Simulation summary

* PdPt4SiSb [P4/mmm]: DFT-r2SCAN rigidity modulus 53 GPa, Young's modulus E 147 GPa
* NZnZr₆ [P-1, No. 2], neutral nitrogen monovacancy: DFT-r2SCAN change in total cell magnetization due to one vacancy 0.00 μB
* NRuW₂ [P-6m2, No. 187]: RPA on RPBE's orbitals, for r2SCAN's lowest face surface energy γ (RPA) 2.92 J/m2
* CaAl2O4 [P21/c], (10-1) surface: DFT-r2SCAN surface energy per unit area 1.49 J/m2
* As₅Bi₂O₄₈Pr₁₁V₆ [C2, No. 5]: DFT-HSE06 (remark: 4f levels left out) calculated band gap 3.47 eV
* BPSi₂ [I-42d, No. 122], (2 1 3) face: DFT-r2SCAN (remark: may be polar) surface energy per unit area 1.86 J/m2
* GeHf₃N₂ [P6₃/mmc, No. 194]: r2SCAN+rVV10 formation energy -1.48 eV/atom
* indium(II) sulfide [P-3m1, No. 164]: DFT-HSE06 calculated band gap 1.54 eV; vs expt.: InS (orthorhombic, Pnnm): band gap 1.9 eV
* Be₄CdTe₅ [Imm2, No. 44], (1 0 0) face: r2SCAN+rVV10 surface energy per unit area 0.47 J/m2
* C₄Hf₃Ta [Pm-3m, No. 221]: DFT-r2SCAN bulk modulus K 270 GPa
* α-SnS [Pnma], interstitial H: r2SCAN+rVV10, against HSE06's band edges donor depth below E_c 0.47 eV, acceptor ionisation energy (E_A − E_V) 0.67 eV, distance of the deepest charge transition level from the closer band edge 0.47 eV, E_f(H_i⁺, E_F = E_VBM) 0.96 eV
* AgCsLa₂Se₄ [R3m, No. 160]: r2SCAN+rVV10 formation energy -1.77 eV/atom
* NiPdTa [P4/nmm, No. 129], (1 1 0) face, ISPIN = 1: DFT-r2SCAN surface energy per unit area 2.09 J/m2
* Cs2Li2CuGaSe4 [C222], (031) surface: DFT-r2SCAN surface energy per unit area 0.37 J/m2
* PtRu₃ [P-3m1, No. 164]: DFT-r2SCAN atomic volume 14.0 Å³ per atom
* SnICl [Pmmn]: rev-vdW-DF2 formation energy -0.80 eV/atom